Calculated properties

Cd24ZnBe7Se32 (space group P-43m, #215) was studied in r2SCAN+rVV10, where its net magnetization equals 0.00 μ_B/atom.
Within r2SCAN, Ti7Mo(CO3)16 (space group P-1, #2) (remark: the magnetic order is undecided) is found to have a net magnetization of 0.03 μ_B/atom.
Zr2TcRu (space group Fm-3m) was studied in r2SCAN, where its net magnetization equals 0.00 μ_B/atom.
tetragonal BaO2 (space group I4/mmm) was studied in r2SCAN+rVV10, where its net magnetization equals 0.00 μ_B/atom.